SrCaMgPd2 (Pnma) by r2SCAN meta-GGA → ρ 4.96 g/cc, E_compound − E_competing phases 84 meV atom⁻¹, cohesive energy 3.29 eV atom⁻¹, density of states at the Fermi energy 0.43 per eV per atom
rhombohedral HfTiN2 (R-3m), spin-orbit: if heavy by Eliashberg theory (on r²SCAN's linear response, with PBEsol's spin-orbit correction) → isotropic Eliashberg Tc (r2SCAN, SOC-corrected where applicable) 10.6 K, anisotropic Migdal–Eliashberg critical temperature Tc (r²SCAN, SOC-corrected where applicable) 11.5 K, electron-phonon interaction constant λ 0.80, logarithmic average phonon frequency ω_log 26.8 meV, electronic heat capacity coefficient calculated with r2SCAN, after any correction for spin-orbit interaction 6.58 mJ/(mol K²), clean-limit London penetration depth (r2SCAN, with any spin-orbit correction) 38 nm
tetragonal LiBeP (P4/nmm), element: P by an NMR calculation (GIPAW in PBEsol) → max. ³¹P CSA span Ω 110 ppm
rhombohedral WMoF6 (R-3) by r²SCAN+U+rVV10 → magnetization M 0.0 μB per atom
Ca3TlN (Pm-3m), spin-orbit: if heavy by Ziman's formula (on r²SCAN's electron-phonon coupling, with PBEsol's spin-orbit correction) → r2SCAN phonon-limited temperature coefficient of resistivity α at room temperature with any correction for spin-orbit coupling 0.359 % per K
rhombohedral Li2TiMoO6 (R3) by r²SCAN+U → cell volume per atom 10 Å³/atom
trigonal Mo2Tc (01-12) surface (P-3m1) by r²SCAN+rVV10 → γ_surf 3.4 J/m^2
zircon-type ThGeO4 by r2SCAN meta-GGA → ρ 7.09 g/cc, E_compound − E_competing phases -9 meV atom⁻¹, cohesive energy 6.55 eV atom⁻¹; vs observed: density = 7.08 g/cm³ (zircon (β), directly measured density)
orthorhombic Pt3Cu2In3 (110) surface (Cmcm) by r2SCAN meta-GGA → work function Φ 4.6 eV
cubic In3O4 (Fd-3m) by isotropic Eliashberg theory in PBEsol → Tc (isotropic Migdal–Eliashberg) 22.6 K
monoclinic YAsO3 (P2_1/c) by HSE06 hybrid DFT → theoretical lowest direct bandgap 4.08 eV, theoretical band gap with SOC 3.97 eV
cubic SrCaNi2H6 (Fm-3m), spin-orbit: if heavy by phonons alone in r²SCAN, at 300 K → phonon contribution to the electrical resistivity at room temperature 4.54 μΩ cm, r2SCAN electron mean free path at room temperature, including any spin-orbit correction 37.0 nm